Relaxed structures from a DFT study of Ni on Ga's site in GaAlAs2 (P-4m2)

They can include metastable forms and reference structures, such as a clean host or a free molecule. Learned potentials proposed many of the starting structures, and made any amorphous part.

A periodic cell (Al24As48Ga23Ni, charge -2, atomic moments summing to 0.9 μB), relaxed in r2SCAN:
96
Lattice="8.0284 0 -11.3381 4.0142 12.0426 -5.6691 8.0284 4.0142 11.3381" pbc="T T T"
Al 10.094 10.041 -14.221
As 10.038 8.034 -12.775
As 10.035 12.043 -12.781
As 14.044 12.042 -12.778
Ga 12.043 8.023 -11.352
Ga 12.037 12.044 -11.359
Ga 8.026 3.93 -11.271
Ga 8.043 8.02 -11.339
Ga 8.051 12.042 -11.338
As 8.021 1.897 -9.931
As 8.025 6.008 -9.922
As 12.038 6.017 -9.918
As 8.034 10.027 -9.926
As 12.053 10.034 -9.926
As 16.054 14.043 -9.925
Al 6.065 2.024 -8.523
Al 9.986 2.016 -8.532
Al 6.028 6.038 -8.491
Al 10.026 6.024 -8.504
Al 10.041 10.048 -8.515
Al 14.054 10.037 -8.501
Al 6.039 10.088 -8.483
As 6.012 4.024 -7.087
As 10.038 4.016 -7.093
As 6.006 8.049 -7.094
As 10.027 8.041 -7.098
As 14.052 8.027 -7.084
As 10.048 12.043 -7.084
As 14.074 12.049 -7.089
As 5.942 12.017 -7.033
Ga 4.02 4.027 -5.654
Ga 8.024 4.022 -5.677
Ga 12.03 4.023 -5.661
Ga 8.01 8.046 -5.674
Ga 12.03 8.024 -5.671
Ga 7.978 12.043 -5.725
Ga 12.057 12.042 -5.679
Ga 16.088 12.056 -5.661
Ga 4.017 8.113 -5.614
As 8.026 2.008 -4.256
As 4.021 10.178 -4.321
As 16.067 14.07 -4.252
As 4.007 2.009 -4.245
As 4.008 6.041 -4.246
As 8.016 6.031 -4.249
As 12.044 6.03 -4.238
As 12.046 10.034 -4.246
As 16.058 10.034 -4.241
As 8.027 10.05 -4.249
As 12.045 14.049 -4.249
Al 5.971 10.042 -2.882
Al 2.013 1.935 -2.794
Al 6.019 1.997 -2.841
Al 10.033 2.016 -2.842
Al 2.012 6.005 -2.819
Al 6.009 6.02 -2.829
Al 10.024 6.019 -2.838
Al 14.038 5.959 -2.794
Al 10.027 10.034 -2.839
Al 14.052 10.019 -2.82
Al 14.065 14.051 -2.84
As 1.982 3.99 -1.421
As 5.997 4.006 -1.421
As 10.014 4.017 -1.421
As 14.114 3.998 -1.37
As 6.024 8.041 -1.433
As 10.041 8.026 -1.418
As 14.065 8.008 -1.414
As 10.037 12.044 -1.421
As 14.053 12.042 -1.421
Ga 12.08 4.021 -0.061
Ga 3.984 3.994 0.002
Ga 8.01 4.013 -0.01
Ni 16.046 4.061 -0.047
Ga 8.024 8.024 -0.003
Ga 12.058 8.017 0.007
Ga 8.01 12.046 -0.014
Ga 12.045 12.056 0.012
As 4.005 1.99 1.424
As 8.032 6.018 1.427
As 12.054 6.008 1.421
As 8.032 10.036 1.422
As 12.046 10.037 1.425
As 12.043 14.055 1.438
Al 6.011 2.01 2.828
Al 6.017 6.02 2.836
Al 10.054 6.022 2.833
Al 10.04 10.051 2.846
Al 10.022 14.104 2.856
As 10.056 12.062 4.246
As 6.019 4.015 4.255
As 10.045 4.015 4.251
As 10.037 8.032 4.252
Ga 8.034 4.013 5.681
Ga 8.035 8.013 5.689
As 8.025 6.011 7.114

A periodic cell (Al12As24Ga11Ni, charge -1, atomic moments summing to 1.6 μB), relaxed in r2SCAN with forces of up to 0.16 eV/Å left:
48
Lattice="-4.0142 -8.0284 -5.6691 4.0142 -8.0284 5.6691 -8.0284 4.0142 5.6691" pbc="T T T"
Al -2.046 -10.039 -2.853
Al -6.033 -5.986 -2.806
Al -2.063 -6.005 -2.837
As -2.001 -12.047 -1.423
As -6.03 -8.017 -1.421
As -2.007 -8.026 -1.432
As -6.041 -3.993 -1.388
As -1.996 -4.004 -1.413
Ga -4.012 -8.031 -0.006
Ga -0.005 -8.025 -0.001
Ga -8.08 -4.021 -0.014
Ga -4.008 -4 0.01
Ga 0.009 -3.948 0.032
Ga -0.016 -12.084 0.054
As -4.009 -10.037 1.416
As 0.017 -10.031 1.441
As -8.04 -6.03 1.422
As -4.018 -6.024 1.423
As 0.011 -6.006 1.425
As -8.064 -2.016 1.427
As -4.02 -1.996 1.433
As -0.012 -1.898 1.374
As -0.065 -14.104 1.455
Al -6.017 -10.083 2.839
Al -2.004 -10.033 2.844
Al -6.031 -6.054 2.84
Al -2.003 -6.016 2.839
Al -6.038 -2.015 2.833
Al -1.98 -1.993 2.819
Al 2.029 -10.001 2.872
Al 2.01 -6.064 2.878
As -6.053 -12.089 4.219
As -1.998 -8.024 4.248
As -6.022 -4.035 4.237
As -2.006 -4.003 4.241
As -6.027 -0.001 4.235
As -6.045 -8.067 4.253
As 2.126 -8.041 4.323
Ga 0.061 -8.038 5.632
Ni -7.932 -11.972 5.671
Ga -4.023 -8.04 5.666
Ga -4.012 -4.026 5.673
Ga 0.007 -4.027 5.672
Ga -4.022 -0.014 5.671
As -4.012 -6.039 7.087
As 0.014 -6.047 7.074
As -4.022 -2.022 7.1
Al -1.982 -6.021 8.48

A periodic cell (Al12As24Ga11Ni, charge +2, net moment 1 μB), relaxed in HSE06:
48
Lattice="-4.0142 -8.0284 -5.6691 4.0142 -8.0284 5.6691 -8.0284 4.0142 5.6691" pbc="T T T"
Ni -4.018 -8.038 -5.563
Al -6.041 -6.045 -2.877
As -2.016 -4.029 -1.454
As -2.026 -12.031 -1.413
As -6.014 -8.044 -1.444
As -2.026 -8.042 -1.437
As -6.012 -4.026 -1.444
Ga -4.034 -12.017 0.004
Ga -4.025 -8.034 -0.005
Ga -8.029 -4.037 -0.03
Ga -4.011 -4.036 -0.023
As -0.01 -14.018 1.347
As 0.003 -2.061 1.344
As -8.008 -6.035 1.417
As -4.005 -6.029 1.411
As 0.02 -6.049 1.445
As -8.008 -2.017 1.408
As -4.011 -2.015 1.385
As -4.041 -10.037 1.453
As 0.004 -9.999 1.463
Al -2.025 -10.029 2.836
Al -10.036 -6.014 2.779
Al -6.003 -6.013 2.817
Al -2.008 -6.016 2.82
Al -10.031 -2.042 2.771
Al -6.001 -2.024 2.802
Al -2.01 -2.002 2.783
Al -6.047 -10.042 2.879
As -6.013 -4.014 4.239
As -1.999 -4.008 4.228
As -5.999 -0.022 4.234
As -6 -8.011 4.261
As -2.012 -8.016 4.252
As -6.115 -12.038 4.384
As 2.096 -8.008 4.384
Ga -8.024 -7.95 5.613
Ga -8.027 -4.012 5.624
Ga -8.02 -0.072 5.591
Ga -4.003 -8.019 5.684
Ga -0.005 -8.02 5.652
Ga -4.005 -3.996 5.653
Ga -4.001 -0.008 5.663
As -4.015 -5.992 7.104
As -0.042 -5.999 7.105
As -4.007 -2.019 7.108
Al -6 -5.99 8.529
Al -2.044 -6.006 8.541
Al -5.998 -2.013 8.527

A periodic cell (Al12As24Ga11Ni, charge +1, net moment 2 μB), relaxed in HSE06:
48
Lattice="-4.0142 -8.0284 -5.6691 4.0142 -8.0284 5.6691 -8.0284 4.0142 5.6691" pbc="T T T"
Ni -4.013 -8.017 -5.596
Al -6.033 -6.021 -2.846
As -2.015 -12.054 -1.43
As -6.023 -8.03 -1.426
As -2.018 -8.03 -1.428
As -6.033 -4.007 -1.42
As -2.017 -4.005 -1.428
Ga -4.022 -8.031 -0.004
Ga -8.065 -4.023 -0.031
Ga -4.022 -4.014 -0.007
As -0.009 -14.038 1.416
As -4.026 -10.041 1.429
As 0.01 -10.034 1.433
As -8.027 -6.022 1.421
As -4.011 -6.023 1.415
As 0.011 -6.029 1.431
As -8.024 -2.009 1.415
As -4.01 -2.001 1.414
As -0.003 -2.001 1.4
Al -6.031 -10.069 2.843
Al -2.013 -10.039 2.821
Al -10.038 -6.02 2.81
Al -6.017 -6.019 2.817
Al -2.008 -6.021 2.823
Al -10.033 -2.013 2.809
Al -6.016 -2.008 2.813
Al -2.004 -2.006 2.819
As -6.004 -8.034 4.234
As -1.993 -8.03 4.242
As -6.019 -4.014 4.237
As -2.002 -4.02 4.241
As -6.015 0 4.241
As -6.122 -12.046 4.324
As 2.1 -8.029 4.326
Ga -8.019 -8.017 5.612
Ga 0.031 -8.026 5.64
Ga -8.028 -4.014 5.636
Ga -8.025 -0.008 5.623
Ga -4 -8.03 5.66
Ga -4.01 -4.01 5.655
Ga 0 -4.013 5.666
Ga -4.012 -0.002 5.668
As -4.01 -6.017 7.088
As -0.015 -6.019 7.095
As -4.013 -2.016 7.092
Al -6.002 -5.995 8.505
Al -2.017 -5.998 8.51
Al -6.004 -2.037 8.508

A periodic cell (Al12As24Ga11Ni, net moment 3 μB), relaxed in HSE06 with forces of up to 0.13 eV/Å left:
48
Lattice="-4.0142 -8.0284 -5.6691 4.0142 -8.0284 5.6691 -8.0284 4.0142 5.6691" pbc="T T T"
Ni -4.01 -8.019 -5.598
Al -6.022 -6.022 -2.85
As -2.02 -12.049 -1.44
As -6.023 -8.029 -1.434
As -2.01 -8.033 -1.433
As -6.028 -4.016 -1.429
As -2.018 -4.007 -1.441
Ga -4.018 -8.031 -0.004
Ga -8.064 -4.019 -0.027
Ga -4.019 -4.011 -0.006
As -0.003 -14.049 1.392
As -4.02 -10.039 1.423
As 0.006 -10.034 1.432
As -8.027 -6.017 1.414
As -4.01 -6.021 1.415
As 0.009 -6.027 1.431
As -8.026 -2.014 1.411
As -4.013 -1.999 1.412
As -0.002 -1.999 1.374
Al -6.026 -10.066 2.849
Al -2.011 -10.038 2.832
Al -10.047 -6.022 2.809
Al -6.019 -6.022 2.825
Al -2.005 -6.022 2.834
Al -10.039 -2.012 2.815
Al -6.02 -2.01 2.823
Al -1.997 -2.006 2.815
As -6.014 -8.035 4.23
As -1.995 -8.032 4.243
As -6.017 -4.016 4.238
As -2.004 -4.011 4.237
As -6.017 0.003 4.226
As -6.121 -12.043 4.312
As 2.108 -8.03 4.318
Ga -8.028 -8.016 5.636
Ga 0.035 -8.025 5.649
Ga -8.028 -0.014 5.638
Ga -4.008 -8.032 5.663
Ga -8.027 -4.015 5.655
Ga -4.01 -4.012 5.67
Ga -0.001 -4.018 5.671
Ga -4.016 0.001 5.664
As -4.012 -6.024 7.087
As -0.012 -6.024 7.092
As -4.011 -2.006 7.09
Al -6.008 -5.99 8.516
Al -2.016 -5.992 8.517
Al -6.007 -2.038 8.52

A periodic cell (Al12As24Ga11Ni, charge -1, net moment 2 μB), relaxed in HSE06 with forces of up to 0.14 eV/Å left:
48
Lattice="-4.0142 -8.0284 -5.6691 4.0142 -8.0284 5.6691 -8.0284 4.0142 5.6691" pbc="T T T"
Al -2.032 -10.044 -2.858
Al -5.979 -6.026 -2.876
Al -2.032 -6.017 -2.859
As -2.01 -12.051 -1.436
As -6.025 -8.029 -1.439
As -2.002 -8.03 -1.442
As -5.99 -4.023 -1.444
As -1.986 -4.006 -1.442
Ga -0.017 -12.095 0.024
Ga -8.019 -8.033 0.011
Ga -4.013 -8.029 -0.017
Ga -0.007 -8.029 -0.005
Ga -7.992 -4.018 -0.017
Ga -3.99 -4.005 -0.015
Ga 0.007 -3.965 0.019
As 0.016 -14.149 1.364
As -4.019 -10.032 1.415
As -0.007 -10.047 1.408
As -8.018 -6.02 1.43
As -4.015 -6.019 1.411
As -0.007 -6.01 1.408
As -8.018 -2.014 1.431
As -4.006 -2.007 1.423
As 0.022 -1.915 1.363
Al -2.009 -10.037 2.828
Al 1.983 -10.002 2.848
Al 1.982 -6.051 2.848
Al -6.015 -6.031 2.843
Al -2.01 -6.018 2.829
Al -6.01 -2.001 2.841
Al -1.958 -2.003 2.799
Al -6.006 -10.076 2.872
As -2.051 -8.027 4.239
As -6.015 -4.015 4.247
As -2.011 -4.007 4.236
As -6.013 0.008 4.247
As -6.012 -12.042 4.325
As -6.036 -8.038 4.252
As 1.958 -8.027 4.273
Ga -4.037 -8.025 5.69
Ga -0.041 -8.029 5.653
Ga -4.008 -4.012 5.687
Ga 0.002 -4.019 5.665
As -4.01 -6.017 7.119
As -0.002 -6.025 7.089
As -4.011 -2.01 7.117
Al -1.987 -5.979 8.54
Ni -4.049 -4.016 11.23

A periodic cell (Al12As24Ga11Ni, charge -2, net moment 1 μB), relaxed in HSE06 with forces of up to 0.15 eV/Å left:
48
Lattice="-4.0142 -8.0284 -5.6691 4.0142 -8.0284 5.6691 -8.0284 4.0142 5.6691" pbc="T T T"
Al -5.96 -6.002 -2.866
Al -2.062 -5.99 -2.852
Al -2.059 -10.065 -2.85
As -2.004 -8.026 -1.455
As -1.989 -12.07 -1.429
As -6.03 -8.023 -1.442
As -6.01 -4.007 -1.421
As -1.976 -3.99 -1.423
Ga -8.03 -8.027 0.004
Ga -4.01 -8.022 -0.025
Ga -0.019 -8.028 -0.004
Ga -8.059 -4.008 -0.047
Ga -3.992 -3.99 -0.012
Ga -0.013 -12.129 0.06
Ga 0.005 -3.935 0.059
As 0.007 -14.174 1.38
As -4.007 -10.028 1.401
As 0.003 -10.048 1.4
As -8.042 -6.012 1.425
As -4.019 -6.014 1.413
As -0.006 -6.011 1.404
As -8.044 -2.012 1.429
As -4.002 -1.996 1.429
As 0.006 -1.897 1.393
Al -5.999 -10.089 2.85
Al -1.998 -10.037 2.824
Al -6.034 -6.033 2.835
Al -2.007 -6.027 2.831
Al -6.023 -1.989 2.829
Al -1.951 -2.019 2.814
Al 1.985 -9.982 2.856
Al 1.983 -6.079 2.853
As -6.047 -8.046 4.243
As -2.03 -8.033 4.244
As -6.025 -4.011 4.239
As -6.029 0.018 4.243
As -6.066 -12.04 4.279
As 2.061 -8.029 4.279
As -2.017 -4.023 4.251
Ga 0.037 -8.034 5.612
Ga -4.038 -8.03 5.675
Ga -4.019 -4.022 5.688
Ga 0.017 -4.033 5.664
As -4.013 -6.028 7.114
As 0.02 -6.043 7.082
As -4.016 -2.007 7.105
Al -1.972 -5.966 8.518
Ni -4.012 -4.028 11.272

A periodic cell (Al12As24Ga11Ni, charge +3), relaxed in HSE06:
48
Lattice="-4.0142 -8.0284 -5.6691 4.0142 -8.0284 5.6691 -8.0284 4.0142 5.6691" pbc="T T T"
Ni -4.017 -8.035 -5.517
Al -6.047 -6.03 -2.851
As -2.021 -12.027 -1.397
As -5.997 -8.041 -1.438
As -2.018 -8.045 -1.427
As -6.053 -4.016 -1.424
As -2.038 -4.03 -1.446
Ga -4.032 -12.019 0.003
Ga -4.012 -8.037 0.002
Ga -8.061 -4.034 0.012
Ga -4.032 -4.032 -0.018
As 0.025 -2.072 1.334
As -0.039 -14.008 1.351
As -8.018 -6.046 1.415
As -4.002 -6.022 1.414
As 0.018 -6.043 1.448
As -8.032 -2.003 1.411
As -4.007 -2.014 1.405
As -4.043 -10.039 1.461
As 0.019 -9.995 1.472
Al -2.014 -10.037 2.832
Al -10.034 -6.026 2.792
Al -6 -6.02 2.811
Al -1.999 -6.017 2.824
Al -10.051 -2.048 2.778
Al -6.016 -2.034 2.797
Al -1.992 -2 2.781
Al -6.066 -10.036 2.859
As -1.969 -8.024 4.245
As -6.02 -4.017 4.234
As -1.994 -3.997 4.228
As -6.01 -0.023 4.228
As -5.998 -8.015 4.253
As -6.165 -12.053 4.355
As 2.133 -7.988 4.353
Ga -8.011 -7.946 5.616
Ga -8.018 -4.013 5.63
Ga -4.008 -4.002 5.634
Ga -8.032 -0.09 5.582
Ga -3.999 -0.008 5.632
Ga -3.981 -8.026 5.657
Ga 0.022 -8.01 5.707
As -4.012 -6.003 7.072
As -0.035 -5.983 7.118
As -4.01 -2.007 7.078
Al -5.97 -6.011 8.517
Al -2.059 -6.025 8.52
Al -5.985 -1.985 8.505

A periodic cell (Al12As24Ga11Ni, charge +1), relaxed in HSE06:
48
Lattice="-4.0142 -8.0284 -5.6691 4.0142 -8.0284 5.6691 -8.0284 4.0142 5.6691" pbc="T T T"
Al -6.018 -6.064 -2.892
As -5.953 -4.039 -1.47
As -2.002 -4.029 -1.468
As -2.04 -12.03 -1.437
As -6.021 -8.042 -1.434
As -2.011 -8.036 -1.43
Ga -0.029 -12.042 -0.023
Ga -8.012 -8.041 0.02
Ga -4.018 -8.03 -0.01
Ga -7.913 -4.039 -0.001
Ga -3.98 -4.03 -0.021
As -0.002 -14.141 1.323
As 0.008 -1.932 1.317
As -4.034 -10.032 1.441
As -0.007 -10.033 1.443
As -8.001 -6.035 1.437
As -4.012 -6.027 1.415
As 0.003 -6.014 1.427
As -7.999 -2.02 1.423
As -4.019 -2.017 1.401
Al -2.02 -10.03 2.836
Al -10.055 -6 2.78
Al -6.001 -6.019 2.847
Al -2.012 -6.009 2.824
Al -10.044 -2.047 2.772
Al -6.001 -2.026 2.84
Al -1.989 -1.986 2.775
Al -6.022 -10.042 2.892
Al 1.995 -10 2.865
Al 1.994 -6.035 2.86
As -2.071 -8.015 4.246
As -2.007 -3.993 4.222
As -6.029 -8.018 4.276
As -6.006 -4.018 4.266
As -5.997 -0.018 4.253
As -5.949 -12.039 4.367
As 1.953 -8.011 4.364
Ga -8.025 0.006 5.627
Ga -4.038 -8.017 5.707
Ga -0.097 -8.027 5.671
Ga -8.028 -4.013 5.653
Ga -3.997 -4.001 5.683
Ga -0.023 -3.99 5.666
As -4.015 -5.998 7.133
As -0.035 -6.001 7.097
As -4.007 -2.018 7.134
Al -2.02 -6.008 8.557
Ni -4.011 -4.017 11.173

A periodic cell (Al12As24Ga11Ni, net moment 1 μB), relaxed in HSE06:
48
Lattice="-4.0142 -8.0284 -5.6691 4.0142 -8.0284 5.6691 -8.0284 4.0142 5.6691" pbc="T T T"
Al -5.999 -6.042 -2.862
As -2.022 -12.054 -1.444
As -6.027 -8.029 -1.413
As -2.004 -8.028 -1.42
As -5.995 -4.021 -1.442
As -2.003 -4.002 -1.442
Ga -8.02 -8.038 0.027
Ga -4.014 -8.029 -0.002
Ga -7.996 -4.02 -0.021
Ga -4.001 -4.007 -0.012
As 0.018 -14.148 1.397
As -0.005 -10.065 1.406
As -4.021 -10.044 1.417
As -8.011 -6.017 1.43
As -4.015 -6.017 1.417
As -0.009 -5.994 1.405
As -8.005 -2.011 1.426
As -4.011 -2 1.418
As 0.021 -1.907 1.398
Al -2.01 -10.039 2.82
Al 1.99 -10.007 2.829
Al -10.036 -6.013 2.817
Al -6.014 -6.027 2.841
Al -2.01 -6.021 2.828
Al 1.981 -6.05 2.832
Al -10.031 -2.019 2.812
Al -6.007 -2.002 2.841
Al -1.981 -1.988 2.81
Al -6.007 -10.078 2.862
As -2.043 -8.032 4.242
As -2.005 -4.008 4.228
As -6.022 -12.04 4.334
As -6.024 -8.042 4.251
As 1.957 -8.027 4.267
As -6.016 -4.015 4.253
As -6.004 0.011 4.256
Ga -8.043 -8.09 5.644
Ga -0.038 -8.026 5.648
Ga -8.024 0.061 5.648
Ga -4.028 -8.023 5.684
Ga -8.03 -4.014 5.659
Ga -4.003 -4.009 5.67
Ga -0.002 -4.022 5.66
As -4.007 -6.008 7.113
As -0.007 -6.024 7.093
As -4.013 -2.025 7.12
Al -1.991 -5.98 8.534
Ni -4.057 -4.016 11.234

A periodic cell (Al12As24Ga11Ni, charge +2, net moment 1 μB), relaxed in DD-RSH-CAM:
48
Lattice="-4.0142 -8.0284 -5.6691 4.0142 -8.0284 5.6691 -8.0284 4.0142 5.6691" pbc="T T T"
Ni -4.016 -8.056 -5.567
Al -6.031 -6.023 -2.865
As -6.008 -8.042 -1.451
As -2.018 -8.039 -1.45
As -2.013 -12.049 -1.403
As -6.008 -4.009 -1.436
As -2.006 -4.012 -1.442
Ga -4.027 -12.023 0.002
Ga -4.015 -8.027 -0.021
Ga -8.035 -4.025 -0.047
Ga -4.002 -4.032 -0.023
As -0.001 -13.973 1.429
As -4.038 -10.025 1.446
As -8.021 -6.032 1.416
As -4.01 -6.031 1.423
As 0.014 -6.039 1.433
As 0.003 -2.119 1.444
As -8.017 -2.014 1.423
As -4.001 -2.011 1.393
As 0.003 -10.007 1.45
Al -2.022 -10.024 2.823
Al 2.012 -9.999 2.847
Al -10.035 -6.04 2.804
Al -6.015 -6.013 2.811
Al -2.007 -6.018 2.814
Al -10.034 -2.012 2.795
Al -5.998 -2.017 2.794
Al -2.009 -2.028 2.807
Al -6.037 -10.037 2.861
As -6.019 -4.01 4.233
As -6 -0.021 4.23
As -6.057 -12.036 4.299
As -6.008 -8.008 4.255
As -2.029 -8.018 4.25
As 2.046 -8.009 4.306
As -2.011 -4.028 4.251
Ga -8.023 -7.979 5.637
Ga 0 -8.023 5.621
Ga -8.032 -4.011 5.625
Ga -8.017 -0.044 5.608
Ga -4.016 -8.018 5.681
Ga -4.019 -4.003 5.66
Ga -3.998 -0.01 5.65
As -4.02 -6.001 7.116
As -0.026 -6.014 7.106
As -4.011 -2.014 7.111
Al -2.027 -6.006 8.521
Al -6.015 -2.016 8.51

A periodic cell (Al12As24Ga11Ni, charge +1, net moment 2 μB), relaxed in DD-RSH-CAM:
48
Lattice="-4.0142 -8.0284 -5.6691 4.0142 -8.0284 5.6691 -8.0284 4.0142 5.6691" pbc="T T T"
Ni -4.012 -8.021 -5.591
Al -6.024 -5.998 -2.838
As -2.006 -12.068 -1.425
As -6.017 -8.027 -1.436
As -2.017 -8.027 -1.444
As -6.029 -3.99 -1.41
As -2.006 -3.991 -1.415
Ga -4.014 -8.026 -0.016
Ga -8.06 -4.011 -0.041
Ga -4.013 -4.01 -0.008
As -4.025 -10.035 1.423
As 0.008 -10.037 1.421
As -8.035 -6.019 1.423
As -4.014 -6.023 1.424
As 0.006 -6.027 1.422
As -8.031 -2.002 1.433
As -4.004 -1.997 1.423
As -0.002 -13.979 1.478
As -0.003 -2.06 1.471
Al -6.02 -10.069 2.832
Al -2.011 -10.038 2.806
Al -10.039 -6.041 2.823
Al -6.024 -6.019 2.81
Al -2.007 -6.025 2.816
Al -10.036 -1.985 2.825
Al -6.012 -2.003 2.807
Al -2.004 -2.027 2.834
As -6.009 -8.031 4.229
As -2.011 -8.034 4.236
As -6.025 -4.012 4.231
As -6.013 -0.001 4.243
As -6.068 -12.047 4.271
As 2.051 -8.035 4.271
As -2.011 -4.037 4.255
Ga -8.018 -8.03 5.624
Ga 0.024 -8.028 5.615
Ga -8.035 -4.013 5.631
Ga -8.02 0.005 5.638
Ga -4.011 -8.028 5.656
Ga -4.02 -4.018 5.657
Ga 0.006 -4.02 5.662
Ga -4.006 -0.006 5.661
As -4.014 -6.023 7.102
As -0.004 -6.031 7.101
As -4.014 -2.02 7.1
Al -6.016 -5.995 8.492
Al -2.004 -6 8.499
Al -6.019 -2.042 8.495

A periodic cell (Al12As24Ga11Ni, net moment 3 μB), relaxed in DD-RSH-CAM:
48
Lattice="-4.0142 -8.0284 -5.6691 4.0142 -8.0284 5.6691 -8.0284 4.0142 5.6691" pbc="T T T"
Ni -4.012 -8.02 -5.596
Al -2.014 -10.058 -2.844
Al -6.017 -5.997 -2.838
Al -2.012 -5.996 -2.839
As -2.014 -8.027 -1.452
As -2.003 -12.062 -1.428
As -6.016 -8.027 -1.446
As -6.03 -3.995 -1.417
As -2.001 -3.997 -1.417
Ga -4.013 -8.027 -0.015
Ga -8.062 -4.009 -0.035
Ga -4.013 -4.01 -0.004
As -4.022 -10.033 1.419
As 0.007 -10.033 1.417
As -8.036 -6.019 1.415
As -4.013 -6.023 1.421
As 0.006 -6.029 1.418
As -8.034 -2.005 1.428
As -4.003 -1.999 1.419
As 0.002 -13.984 1.464
As -0.001 -2.054 1.458
Al -6.018 -10.065 2.837
Al -2.009 -10.036 2.814
Al 2.007 -10.013 2.835
Al 2.006 -6.054 2.836
Al -6.026 -6.021 2.814
Al -2.005 -6.027 2.823
Al -6.014 -2.002 2.812
Al -1.998 -2.03 2.834
As -6.012 -8.029 4.226
As -2.012 -8.034 4.234
As -6.026 -4.012 4.226
As -2.015 -4.034 4.25
As -6.015 -0.003 4.237
As -6.061 -12.047 4.253
As 2.045 -8.035 4.258
Ga -8.02 -8.026 5.642
Ga 0.026 -8.027 5.624
Ga -8.038 -4.014 5.642
Ga -4.014 -8.026 5.666
Ga -4.022 -4.02 5.667
Ga 0.005 -4.021 5.667
Ga -8.02 0.002 5.655
Ga -4.005 -0.009 5.663
As -4.017 -6.023 7.101
As -0.001 -6.03 7.096
As -4.015 -2.017 7.097
Al -2.002 -6.003 8.504

A periodic cell (Al12As24Ga11Ni, charge -1, net moment 2 μB), relaxed in DD-RSH-CAM:
48
Lattice="-4.0142 -8.0284 -5.6691 4.0142 -8.0284 5.6691 -8.0284 4.0142 5.6691" pbc="T T T"
Al -5.978 -6.009 -2.857
Al -2.017 -10.051 -2.84
Al -2.019 -5.999 -2.839
As -2.001 -8.024 -1.45
As -2.008 -12.057 -1.438
As -6.016 -8.026 -1.446
As -6.005 -4.011 -1.43
As -1.991 -3.998 -1.432
Ga -0.017 -12.088 0.023
Ga -8.012 -8.037 0.007
Ga -4.005 -8.023 -0.017
Ga -0.012 -8.032 -0.001
Ga -8.019 -4.006 -0.016
Ga -3.996 -4.006 -0.006
Ga 0.004 -3.969 0.023
As 0.027 -14.082 1.423
As -0.011 -10.055 1.4
As -4.015 -10.03 1.409
As -8.022 -6.017 1.422
As -4.013 -6.02 1.427
As -0.012 -6.007 1.396
As -8.019 -2.009 1.438
As -4.005 -1.999 1.424
As 0.023 -1.978 1.428
Al -2.009 -10.037 2.825
Al 1.98 -10.025 2.823
Al -6.023 -6.028 2.84
Al -2.002 -6.025 2.834
Al 1.975 -6.038 2.826
Al -6.008 -1.999 2.842
Al -1.97 -2.015 2.816
Al -5.999 -10.066 2.854
As -6.036 -8.037 4.244
As -2.042 -8.034 4.241
As 1.94 -8.035 4.189
As -6.023 -4.014 4.243
As -2.014 -4.016 4.238
As -6.012 0.008 4.247
As -6.005 -12.042 4.262
Ga -0.015 -8.028 5.644
Ni 3.965 -8.031 5.603
Ga -4.035 -8.027 5.684
Ga -4.014 -4.017 5.683
Ga 0.003 -4.028 5.666
As -4.009 -6.02 7.116
As 0.01 -6.037 7.096
As -4.012 -2.015 7.117
Al -1.98 -5.99 8.524

A periodic cell (Al12As24Ga11Ni, charge -2, net moment 1 μB), relaxed in DD-RSH-CAM:
48
Lattice="-4.0142 -8.0284 -5.6691 4.0142 -8.0284 5.6691 -8.0284 4.0142 5.6691" pbc="T T T"
Al -2.051 -10.065 -2.85
Al -5.962 -5.997 -2.861
Al -2.053 -5.983 -2.847
As -2.001 -8.023 -1.461
As -2 -12.067 -1.438
As -6.02 -8.024 -1.449
As -6.008 -4.004 -1.423
As -1.987 -3.99 -1.426
Ga -0.019 -12.113 0.05
Ga -8.021 -8.035 0.001
Ga -4.005 -8.02 -0.025
Ga -0.021 -8.033 0.001
Ga -8.055 -4 -0.045
Ga -3.996 -3.993 -0.003
Ga -0.001 -3.947 0.054
As 0.013 -14.121 1.407
As -0.002 -10.055 1.406
As -4.012 -10.027 1.402
As -8.041 -6.01 1.416
As -4.019 -6.018 1.426
As -0.006 -6.01 1.404
As -8.037 -2.011 1.437
As -4.005 -1.99 1.43
As 0.007 -1.941 1.415
Al -5.996 -10.084 2.85
Al -2.006 -10.034 2.825
Al 1.984 -9.989 2.85
Al -6.039 -6.032 2.834
Al -2.003 -6.029 2.834
Al -6.019 -1.988 2.833
Al -1.956 -2.023 2.813
Al 1.979 -6.08 2.854
As -6.043 -8.042 4.238
As -2.029 -8.034 4.245
As -6.031 -4.012 4.235
As -2.018 -4.022 4.244
As -6.025 0.016 4.246
As -6.04 -12.042 4.252
As 2.041 -8.038 4.253
Ga 0.039 -8.029 5.614
Ga -4.037 -8.03 5.676
Ga -4.02 -4.022 5.684
Ga 0.011 -4.038 5.667
As -4.014 -6.025 7.114
As 0.018 -6.048 7.093
As -4.016 -2.014 7.113
Al -1.974 -5.973 8.518
Ni -4.007 -4.025 11.268

A periodic cell (Al12As24Ga11Ni, charge +3), relaxed in DD-RSH-CAM:
48
Lattice="-4.0142 -8.0284 -5.6691 4.0142 -8.0284 5.6691 -8.0284 4.0142 5.6691" pbc="T T T"
Ni -4.001 -8.045 -5.526
Al -6.067 -6.037 -2.867
As -6.008 -8.041 -1.451
As -2.022 -4.05 -1.452
As -2 -12.014 -1.385
As -2.021 -8.042 -1.435
As -6.035 -4.024 -1.433
Ga -4.023 -12.015 0.013
Ga -4.021 -8.014 -0.006
Ga -8.096 -4.043 -0.035
Ga -4.023 -4.037 -0.023
As -0.053 -13.967 1.38
As -8.021 -6.039 1.416
As -4.001 -6.023 1.441
As 0.01 -2.118 1.366
As -8.032 -2.027 1.407
As -4.001 -2.018 1.387
As -4.032 -10.018 1.466
As 0.019 -9.978 1.493
As 0.031 -6.043 1.47
Al -2.018 -10.038 2.839
Al -10.05 -6.024 2.793
Al -6.014 -6.005 2.816
Al -1.995 -6 2.831
Al -10.063 -2.046 2.767
Al -6.006 -2.036 2.777
Al -1.997 -2.007 2.784
Al -6.05 -10.038 2.868
As -6.018 -4.008 4.239
As -6.005 -0.049 4.214
As -6.134 -12.069 4.292
As -5.996 -8.003 4.256
As -1.994 -8.013 4.252
As 2.127 -7.983 4.326
As -1.99 -3.996 4.252
Ga 0.054 -8.028 5.646
Ga -8.004 -7.944 5.645
Ga -8.022 -4.001 5.634
Ga -4.012 -3.99 5.649
Ga -8.021 -0.082 5.586
Ga -4.005 0 5.634
Ga -3.989 -8.04 5.665
As -4.032 -6 7.086
As -0.055 -6 7.11
As -3.998 -1.997 7.103
Al -2.065 -6.05 8.505
Al -5.979 -6.018 8.534
Al -5.978 -1.974 8.519
